DFT results

We ran HSE06 on the zinc-manganese pair (Zn_Ga–Mn_Ga) in gallium mononitride (charge 0, spin 3/2, about Cs symmetry, nucleus: Ga with 4 N at 1.93 to 1.97 Å, 3.17 Å from the atom with the most spin, mean of 2 alike) and found that its quadrupole coupling eQVzz/h of ⁶⁹Ga is 11.4 MHz, its field-gradient asymmetry η is 0.67, its net spin on the atom (in its Voronoi cell) is 0.011 electrons, its net s spin on the atom (in its PAW sphere) is 0.005 electrons, its net p spin on the atom (in its PAW sphere) is 0.009 electrons and its net d spin on the atom (in its PAW sphere) is -0.001 electrons.